Calculated properties

crystal, symmetry, theory, enthalpy of formation [eV per atom]
CaCuV2O7, No. 13, r2SCAN+U, -2.4
zinc thioaluminate, No. 227, DFT (r2SCAN), -1.2